O on Ir–Os–Ir(111) under +0.8% strain by r2SCAN (VASP, free layers: 2, k points: 12, layers: 4, spin orbit: True) → O adsorption energy at 1/4 ML -1.55 eV, upright O vibration at 1/4 ML 493 cm⁻¹
a Σ3 twist (110) grain boundary in Cu, second form, with S in hole 3 and its tight atom taken out by PET-MAD (a learned potential, grain ang: 18, relaxed ang: 12) → segregation energy per defect -0.83 eV, excess volume 0.806 Å